Computed values

[DFT-PBEsol] ordered Ba₀.₅Sr₀.₅ (P6₃/mmc, No. 194), La substitutional on Ba, 1-in-18 replacement: electronic density of states near the Fermi level (within about 0.4 eV) = 1.550 states/eV per atom
[WC] Al₂TeSSe (Cc, No. 9): calculated band gap Eg = 2.30 eV
[DFT-PBEsol] CuCdGaS₃ (Cm, No. 8): lowest zone-center optical phonon frequency (negative if imaginary) = 57.23 cm^-1
[DFT-HSE06] NaAuPbTe₂ (P-1, No. 2), Ag substitutional on Pb, 1-in-6 replacement: calculated width of the largest electronic gap close to EF = 1.648 eV, calculated energy of the lowest unoccupied state relative to the highest occupied state = 0.000 eV
[DFT-HSE06] double perovskite Cs₂NaBiCl₆, O substitutional on Cl, 1-in-18 replacement: energy of substitution = 2.35 eV
[DFT-r2SCAN] Co₂Ni₅Pt₃Cu₆ (P1, No. 1) (remark: doubtful): formation enthalpy = -0.02 eV/atom
[HSE12s] Fe2Pd4Se3S (Cm): calculated band gap Eg = 0.00 eV
[Stillinger-Weber (force field)] ordered Hg₀.₄Zn₀.₆Se₀.₆Te₀.₄ (Cm, No. 8): lowest zone-center optical phonon frequency (negative if imaginary) = 48.93 cm^-1
[BEEF-vdW] Pd2AuCu9 (P4/mmm), Pt substituting for Cu (site 2 of 4), 1 in 36: electronic density of states near the Fermi level (within about 0.4 eV) = 0.312 states/eV per atom
[HISS] Zr₅Te₆ (P-3m1, No. 164), Sb substitutional on Zr (site 1 of 4), 1-in-15 replacement: electronic density of states near the Fermi level (within about 0.4 eV) = 0.410 states/eV per atom
[PBEsol+U] CuMoO₄ (Cmcm, No. 63): magnetic moment = 0.17 Bohr magnetons per atom
[DFT-PBEsol] Ca₂Rh₆B (Fm-3m, No. 225), neutral B vacancy, relative to the pure elements, supercell of 36 atoms: formation energy E_f = 2.71 eV